First-principles data

Formula	Space group	System	Functional	Result
In<sub>2</sub>CaSe<sub>4</sub>	P-42m	-	r2SCAN	second-order elastic constant C<sub>33</sub> 36.83 GPa; second-order elastic constant C<sub>44</sub> 4.07 GPa; ν<sub>H</sub> 0.391
CsClF	I4/mmm	-	PBEsol	second-order elastic constant C<sub>33</sub> 52.35 GPa; second-order elastic constant C<sub>44</sub> 5.26 GPa; ν<sub>H</sub> 0.319; polycrystalline longitudinal elastic wave velocity v<sub>l</sub> 2.911 km s⁻¹; transverse wave speed c<sub>T</sub> in a polycrystalline solid 1.500 km s⁻¹; Debye temperature from elastic constants 165.0 K
Hf<sub>4</sub>Ta<sub>3</sub>	I4/mmm	-	PBEsol	second-order elastic constant C<sub>33</sub> 158.7 GPa; second-order elastic constant C<sub>44</sub> 47.40 GPa; ν<sub>H</sub> 0.376; polycrystalline longitudinal elastic wave velocity v<sub>l</sub> 3.481 km s⁻¹; transverse wave speed c<sub>T</sub> in a polycrystalline solid 1.552 km s⁻¹; Debye temperature from elastic constants 193.0 K
Zn<sub>6</sub>Ba<sub>5</sub>	P-6m2	-	PBEsol	second-order elastic constant C<sub>33</sub> 40.88 GPa; second-order elastic constant C<sub>44</sub> 11.06 GPa; ν<sub>H</sub> 0.325; polycrystalline longitudinal elastic wave velocity v<sub>l</sub> 2.641 km s⁻¹; transverse wave speed c<sub>T</sub> in a polycrystalline solid 1.345 km s⁻¹; Debye temperature from elastic constants 145.9 K
LuRbTe<sub>2</sub>	P6<sub>3</sub>/mmc	-	CAM-B3LYP+SOC	second-order elastic constant C<sub>33</sub> 53.92 GPa; second-order elastic constant C<sub>44</sub> 16.88 GPa; ν<sub>H</sub> 0.243; polycrystalline longitudinal elastic wave velocity v<sub>l</sub> 3.079 km s⁻¹; transverse wave speed c<sub>T</sub> in a polycrystalline solid 1.794 km s⁻¹; Debye temperature from elastic constants 177.8 K
Fr2NiH4	I4/mmm	on the lattice of Fr2PtH4	HSE06	second-order elastic constant C<sub>33</sub> 22.47 GPa; second-order elastic constant C<sub>44</sub> 3.79 GPa; ν<sub>H</sub> 0.290; polycrystalline longitudinal elastic wave velocity v<sub>l</sub> 1.823 km s⁻¹; transverse wave speed c<sub>T</sub> in a polycrystalline solid 0.991 km s⁻¹; Debye temperature from elastic constants 111.1 K
Al<sub>2</sub>CrNb<sub>3</sub>C<sub>2</sub>	P3m1	-	PBEsol	second-order elastic constant C<sub>33</sub> 305.3 GPa; second-order elastic constant C<sub>44</sub> 148.3 GPa; ν<sub>H</sub> 0.232; polycrystalline longitudinal elastic wave velocity v<sub>l</sub> 7.457 km s⁻¹; transverse wave speed c<sub>T</sub> in a polycrystalline solid 4.405 km s⁻¹; Debye temperature from elastic constants 610.6 K
Bi<sub>3</sub>Ca<sub>7</sub>O<sub>2</sub>	I4/mmm	-	r2SCAN	second-order elastic constant C<sub>33</sub> 39.39 GPa; second-order elastic constant C<sub>44</sub> 31.60 GPa; ν<sub>H</sub> 0.267; polycrystalline longitudinal elastic wave velocity v<sub>l</sub> 3.852 km s⁻¹; transverse wave speed c<sub>T</sub> in a polycrystalline solid 2.170 km s⁻¹; Debye temperature from elastic constants 245.2 K
Al<sub>5</sub>As<sub>4</sub>Sb	I-4	-	r2SCAN	second-order elastic constant C<sub>33</sub> 110.0 GPa; second-order elastic constant C<sub>44</sub> 54.33 GPa; ν<sub>H</sub> 0.254; Vickers hardness (empirical model) 6.364 GPa; polycrystalline longitudinal elastic wave velocity v<sub>l</sub> 5.767 km s⁻¹; transverse wave speed c<sub>T</sub> in a polycrystalline solid 3.314 km s⁻¹
Al<sub>7</sub>Mo<sub>6</sub>	R-3m	-	PBEsol	second-order elastic constant C<sub>33</sub> 375.9 GPa; second-order elastic constant C<sub>44</sub> 82.00 GPa; ν<sub>H</sub> 0.260; polycrystalline longitudinal elastic wave velocity v<sub>l</sub> 6.912 km s⁻¹; transverse wave speed c<sub>T</sub> in a polycrystalline solid 3.937 km s⁻¹; Debye temperature from elastic constants 532.4 K
Ti<sub>2</sub>Si	I4/mcm	with the lattice vectors of Ti<sub>2</sub>Ge	HSE06	second-order elastic constant C<sub>33</sub> 269.1 GPa; second-order elastic constant C<sub>44</sub> 92.70 GPa; ν<sub>H</sub> 0.213; polycrystalline longitudinal elastic wave velocity v<sub>l</sub> 7.688 km s⁻¹; transverse wave speed c<sub>T</sub> in a polycrystalline solid 4.644 km s⁻¹; Debye temperature from elastic constants 607.0 K
SnHg<sub>2</sub>SiP<sub>4</sub>	I-4	with the lattice vectors of Hg<sub>2</sub>GeSiP<sub>4</sub>	PBEsol	second-order elastic constant C<sub>33</sub> 120.9 GPa; second-order elastic constant C<sub>44</sub> 46.95 GPa; ν<sub>H</sub> 0.345; polycrystalline longitudinal elastic wave velocity v<sub>l</sub> 4.745 km s⁻¹; transverse wave speed c<sub>T</sub> in a polycrystalline solid 2.307 km s⁻¹; Debye temperature from elastic constants 277.4 K
Sr<sub>2</sub>PI	R-3m	with the lattice vectors of Sr<sub>2</sub>AsI	r2SCAN	second-order elastic constant C<sub>33</sub> 41.94 GPa; second-order elastic constant C<sub>44</sub> 15.58 GPa; ν<sub>H</sub> 0.221; polycrystalline longitudinal elastic wave velocity v<sub>l</sub> 3.630 km s⁻¹; transverse wave speed c<sub>T</sub> in a polycrystalline solid 2.173 km s⁻¹; Debye temperature from elastic constants 216.4 K
PtCoTi<sub>2</sub>Si<sub>2</sub>	R3m	-	r2SCAN	second-order elastic constant C<sub>33</sub> 236.9 GPa; second-order elastic constant C<sub>44</sub> 25.53 GPa; ν<sub>H</sub> 0.396; polycrystalline longitudinal elastic wave velocity v<sub>l</sub> 5.441 km s⁻¹; transverse wave speed c<sub>T</sub> in a polycrystalline solid 2.260 km s⁻¹; Debye temperature from elastic constants 303.4 K
MoV<sub>3</sub>N<sub>2</sub>	P3m1	-	r2SCAN	second-order elastic constant C<sub>33</sub> 424.1 GPa; second-order elastic constant C<sub>44</sub> 97.93 GPa; ν<sub>H</sub> 0.301; polycrystalline longitudinal elastic wave velocity v<sub>l</sub> 7.739 km s⁻¹; transverse wave speed c<sub>T</sub> in a polycrystalline solid 4.130 km s⁻¹; Debye temperature from elastic constants 619.2 K
WLiKO<sub>4</sub>	I-4	-	PBEsol	second-order elastic constant C<sub>33</sub> 30.01 GPa; second-order elastic constant C<sub>44</sub> 3.64 GPa; ν<sub>H</sub> 0.408; polycrystalline longitudinal elastic wave velocity v<sub>l</sub> 2.970 km s⁻¹; transverse wave speed c<sub>T</sub> in a polycrystalline solid 1.170 km s⁻¹; Debye temperature from elastic constants 147.7 K
CdI2-type SiS<sub>2</sub>	P-3m1	-	r2SCAN+D3(BJ)	second-order elastic constant C<sub>33</sub> 34.99 GPa; second-order elastic constant C<sub>44</sub> 10.21 GPa; ν<sub>H</sub> 0.212
CuNiSr<sub>2</sub>	P6<sub>3</sub>/mmc	-	r2SCAN	second-order elastic constant C<sub>33</sub> 37.31 GPa; second-order elastic constant C<sub>44</sub> 4.64 GPa; ν<sub>H</sub> 0.317; polycrystalline longitudinal elastic wave velocity v<sub>l</sub> 3.143 km s⁻¹; transverse wave speed c<sub>T</sub> in a polycrystalline solid 1.627 km s⁻¹; Debye temperature from elastic constants 174.6 K
Al<sub>4</sub>Ga<sub>2</sub>As<sub>5</sub>P	P3m1	-	PBEsol	second-order elastic constant C<sub>33</sub> 153.8 GPa; second-order elastic constant C<sub>44</sub> 32.68 GPa; ν<sub>H</sub> 0.268; Vickers hardness (empirical model) 6.112 GPa; polycrystalline longitudinal elastic wave velocity v<sub>l</sub> 5.626 km s⁻¹; transverse wave speed c<sub>T</sub> in a polycrystalline solid 3.169 km s⁻¹
MgCdTe2	P-4m2	-	HSE06	second-order elastic constant C<sub>33</sub> 49.06 GPa; second-order elastic constant C<sub>44</sub> 19.61 GPa; ν<sub>H</sub> 0.336; polycrystalline longitudinal elastic wave velocity v<sub>l</sub> 3.486 km s⁻¹; transverse wave speed c<sub>T</sub> in a polycrystalline solid 1.731 km s⁻¹; Debye temperature from elastic constants 177.7 K
Pb<sub>2</sub>STe	P4/mmm	-	r2SCAN	second-order elastic constant C<sub>33</sub> 123.2 GPa; second-order elastic constant C<sub>44</sub> 16.13 GPa; ν<sub>H</sub> 0.256; polycrystalline longitudinal elastic wave velocity v<sub>l</sub> 3.336 km s⁻¹; transverse wave speed c<sub>T</sub> in a polycrystalline solid 1.912 km s⁻¹; Debye temperature from elastic constants 201.0 K
Mn<sub>3</sub>W<sub>5</sub>	I4/mmm	with the lattice vectors of Fe<sub>5</sub>Mn<sub>3</sub>	r2SCAN	second-order elastic constant C<sub>33</sub> 788.6 GPa; second-order elastic constant C<sub>44</sub> 218.9 GPa; ν<sub>H</sub> 0.348; polycrystalline longitudinal elastic wave velocity v<sub>l</sub> 6.677 km s⁻¹; transverse wave speed c<sub>T</sub> in a polycrystalline solid 3.226 km s⁻¹; Debye temperature from elastic constants 474.5 K
La<sub>2</sub>CI<sub>2</sub>	P-3m1	with the lattice vectors of Y<sub>2</sub>CI<sub>2</sub>	rev-vdW-DF2	second-order elastic constant C<sub>33</sub> 131.9 GPa; second-order elastic constant C<sub>44</sub> 27.34 GPa; ν<sub>H</sub> 0.321
CoMo<sub>2</sub>	I4/mcm	-	HSE06	second-order elastic constant C<sub>33</sub> 462.9 GPa; second-order elastic constant C<sub>44</sub> 141.8 GPa; ν<sub>H</sub> 0.314; polycrystalline longitudinal elastic wave velocity v<sub>l</sub> 6.700 km s⁻¹; transverse wave speed c<sub>T</sub> in a polycrystalline solid 3.487 km s⁻¹; Debye temperature from elastic constants 486.6 K